Simulation summary

[DFT-r2SCAN] In₂Cr₃O₈(110) [C2/m], O termination above O and In: sphere-integrated magnetic moment of the topmost chromium atoms = 1.53 μB
[DFT-HSE06] Ba₄Nb₂O₉(011̄2) [P3̄m1], a half layer of O termination above Nb, from the bulk band edges: ionisation energy = 5.72 eV